Computed values

hexagonal Sr4AgAsSeS2 (space group P63/mmc) by HSE06 → volume 27.6 Å³/atom
orthorhombic Li14MnN5 (space group Cmmm) by r2SCAN → volume 11.0 Å³/atom
orthorhombic CuSiO3 (space group Pmma) by r²SCAN+rVV10 → bulk modulus 61 GPa
monoclinic Ti2NbC2 (space group C2/c) by r2SCAN → net moment 0.00 μB/atom
CuAu3Al2 (space group Pmc21) by r2SCAN → computed band gap 0.00 eV
orthorhombic In2WO4 (space group P212121) by r²SCAN+rVV10 → density 6.09 g/cm³, energy above competing phases 141 meV/atom, cohesive energy 5.27 eV/atom
rhombohedral Cu56Au12Si9(0001) slab (space group R-3), slab: large by the study of adsorption in BEEF-vdW (on RPBE's structures) → spread of the adsorption energy of H over BEEF-vdW's ensemble 0.12 eV, spread of the adsorption energy of O over BEEF-vdW's ensemble 0.20 eV, spread of the adsorption energy of H less that of O over BEEF-vdW's ensemble 0.17 eV
monoclinic AgHg2InS4(0 1 0) slab (space group Cm) by r²SCAN+rVV10 (remark: perhaps lowered by a distortion) → surface energy 0.38 J/m2
orthorhombic Al4SiC4 (space group Pmmn) by DD-r²SCANH → excess of the least direct gap over the band gap by DD-r2SCANH 0.08 eV
orthorhombic Y3SiO5N (space group Cmc21) by HSE06 → computed least direct gap 4.84 eV, computed band gap with spin-orbit coupling 4.81 eV
kappa-Ga2O3 by HSE06 → computed least direct gap 4.29 eV, computed band gap with spin-orbit coupling 4.28 eV, density 6.12 g/cm³, energy above competing phases 21 meV/atom; vs experimental value: smallest direct gap = 5.0 eV (ε (κ)), band gap = 4.9 eV (κ); Ga2O3 (corundum, R-3c): density = 6.44 g/cm³ (calculated from unit cell)
Tl4TiO4 (space group I-4), (301) surface by r²SCAN+rVV10 → surface energy 0.26 J/m2
monoclinic RbAuTi2Nb2O10 (space group P21/m) by r2SCAN → net moment 0.00 μB/atom
Ga4As2O9 (space group Cccm) by r2SCAN → volume 12.0 Å³/atom
rhombohedral HfTaN3 (space group R-3) by r2SCAN → computed band gap 2.10 eV
Ag5GaSi2O8 (space group P-4) by HSE06 → computed band gap 1.94 eV
monoclinic CuS4O13 (space group C2/c) by r²SCAN+U+rVV10 → volume 12.3 Å³/atom
tetragonal LuScSb2(1 0 0) slab (space group I41/amd) by r²SCAN+rVV10 → work function 4.26 eV
orthorhombic KBe4P3 (space group Cmcm) by r2SCAN → energy of formation -0.42 eV/atom
triclinic Ag16In16PSe15S15At (space group P1) by HSEsol → computed band gap 0.86 eV
rhombohedral BaCa7N4Br4 (space group R3m) by DD-r²SCANH with spin-orbit coupling → computed band gap 3.88 eV
Th3As3Te (space group R3c) by r2SCAN → bulk modulus 90 GPa
tetragonal Sc6GeN5 (space group P4mm), spin-paired calculation by r2SCAN → density 4.25 g/cm³, cohesive energy 6.10 eV/atom, states at Fermi level 0.289 per eV per atom
antiperovskite Sr3SnO by r²SCAN+rVV10 → density 4.91 g/cm³, energy above competing phases -64 meV/atom, cohesive energy 4.15 eV/atom; vs experimental value: density = 4.78 g/cm³ (perovskite type)
tetragonal ZrNiP2 (space group P4/nmm), point defect He_{i} by r2SCAN → change of the cell's net moment with one He atom added 0.00 μB
cubic NaBa23W7TcO48 (space group F-43m) by r²SCANh → energy of formation -2.76 eV/atom
cubic BAs by r2SCAN → shear modulus 137 GPa, Young's modulus 310 GPa; vs experimental value: shear modulus = 128 GPa (zincblende, single crystal, averaged), Young's modulus = 388 GPa (cubic, single crystal)
orthorhombic GeAsSe (space group Pnna), point defect V_{Se}^0, Se-rich regime by HSE06+D3 → defect formation energy 1.76 eV
Li7Co(O2)8 (space group C2/m), (111) surface by r2SCAN → surface energy 0.59 J/m2
cubic Zr7Ni8Sb8 (space group F-43m) by r2SCAN → net moment 0.00 μB/atom
tetragonal Mg9PdSi10P20 (space group I-4) by r2SCAN → bulk modulus 80 GPa
triclinic PtGe2Si3As2(0 1 0) slab (space group P-1) by r²SCAN+rVV10 → surface energy 1.20 J/m2